First-principles data

When an iron-on-tungsten substitution (FeW) (4-fold site) in La2W3O12 [#15] (1 of 6 replaced) is calculated with hybrid DFT (HSE06), the lattice constant a is 7.953 Å, the lattice constant b is 11.95 Å, the lattice constant c is 11.47 Å, the mean distance from the doped site to its 4 nearest neighbours is 1.629 Å and the change in volume per atom is -1.010 %.
We ran PET-MAD-S 1.6 (machine-learned potential) on ordered Ba0.8Ca0.2F2 [#87] and found that its elastic constant C44 is 26.73 GPa, its Poisson's ratio (Hill average) is 0.314, its longitudinal speed of sound in a polycrystal is 4.616 km/s, its transverse speed of sound in a polycrystal is 2.402 km/s and its elastic Debye temperature is 303.1 K.
When a molybdenum-on-titanium substitution (MoTi) in ScHfTi2Sb2 [#107] (1 of 10 replaced) is calculated with TASK, the density of states within about 0.4 eV of the Fermi level is 0.652 states/eV per atom.
We ran hybrid DFT (HSE06) on LaZrPd2 [#123] (remark: doubtful: it includes the strain energy of another functional's geometry) and found that its energy of formation is -0.79 eV/atom.
When Rb6TeSF2 [#225] is calculated with PET-MAD-S 1.6+D3(BJ) (machine-learned potential), the shear modulus (Hill average) is 13.13 GPa, the Young's modulus (Hill average) is 33.23 GPa, the highest zone-centre vibration of the computed cell is 247.6 cm⁻¹, the Poisson's ratio (Hill average) is 0.266, the longitudinal speed of sound in a polycrystal is 3.284 km/s and the transverse speed of sound in a polycrystal is 1.855 km/s.
When a germanium-on-silicon substitution (GeSi) (next to 6 Cu and 3 Mg) in MgCuSi [#157] (1 of 9 replaced) is calculated with DFT-PBEsol, the density of states within about 0.4 eV of the Fermi level is 0.384 states/eV per atom.
When Pt substituting for Ni in YbNi2Si2 [I4/mmm] (1 in 10) is calculated with HSE12, the density of states within about 0.4 eV of the Fermi level is 0.418 states/eV per atom.
When a nitrogen-on-selenium substitution (NSe) in Sc2CuSe [#11] (1 of 8 replaced) is calculated with BEEF-vdW, the density of states within about 0.4 eV of the Fermi level is 0.727 states/eV per atom.